With r²SCAN+rVV10, we obtain for the (010) surface of KOH·4H2O (P21/c) (ending in H over H and O, from the bulk band edges) an electron affinity of 0.7 eV. Calculations on the Cs<sub>3</sub>(B<sub>12</sub>H<sub>12</sub>)Cl(11-20) surface (R-3m) (terminated by half a layer of Cs over 2 H, from the bulk band edges) with HSE06 yield an electron affinity of -0.2 eV. Calculations on the Ca<sub>3</sub>In<sub>2</sub>As<sub>4</sub>(1 0 0) surface (Pnnm) (terminated by half a layer of Ca over In, from the bulk band edges) with r²SCAN+rVV10 yield an electron affinity of 3.0 eV. Calculations on the calcium orthovanadate(2 0 1) surface (C2/m) (terminated by O over 2 O, from the bulk band edges) with r²SCAN yield an electron affinity of 3.4 eV. Calculations on the Co<sub>2</sub>Mn<sub>3</sub>O<sub>8</sub>(1 1 0) surface (Pmn2<sub>1</sub>) (terminated by O over Mn (out of MnO), O (out of MnO<sub>2</sub>), MnO (out of MnO<sub>2</sub>), O (out of MnO), O and MnO, from the bulk band edges) with r²SCAN+U yield an electron affinity of 5.1 eV. With r²SCAN+rVV10, we obtain for the (100) surface of β-TeO2 (Pbca) (ending in half a plane of Te over half a plane of O, half a plane of O, half a plane of O, half a plane of O, half a plane of Te and Te, from the bulk band edges) an electron affinity of 2.9 eV. Calculations on the C<sub>3</sub>H<sub>12</sub>NNaO<sub>8</sub>P<sub>2</sub>(0 0 1) surface (P-1) (terminated by H over O (out of HO), H (out of HO), HO and 2 H, from the bulk band edges) with HSE06 yield an electron affinity of -0.5 eV. With r²SCAN, we obtain for the (001) surface of ErBi2O4Br (P4/mmm) (ending in half a plane of Br over Bi, from the bulk band edges) (remark: 4f levels left out) an electron affinity of 5.1 eV. With HSE06, we obtain for the (001) surface of BaPd2S4 (P21/m) (ending in half a plane of Ba2S2 over S, from the bulk band edges) an electron affinity of 2.6 eV. With r²SCAN+U, we obtain for the CaFe<sub>4</sub>O<sub>6</sub>(0 0 1) surface (Cmcm) (terminated by O over Fe, from the bulk band edges) an electron affinity of 4.3 eV. With r²SCAN, we obtain for the (11-20) surface of SrNbVO6 (P3) (ending in O over O and O, from the bulk band edges) an electron affinity of 4.8 eV. With HSE06, we obtain for the AgInTeS(1 1 0) surface (Cc) (terminated by Te over In, from the bulk band edges) an electron affinity of 4.5 eV.